First-principles data

| compound | space group | method | result |
|---|---|---|---|
| Li2HF | Pmc21 | r²SCAN | max. k_t² 29.1 %; piezoelectric charge coefficient d_33 along the direction of its maximum 45.3 pC/N; largest e_33 over all crystal orientations 0.99 C/m2; maximum e31,f 1.07 C/m2; g_33,max 395.9 mV m/N; highest thin-film figure of merit for energy harvesting (e31,f²/ε) 15.2 GPa |
| KAgY2S4 | R-3m | r²SCAN | average volume per atom 23.6 Å3/atom |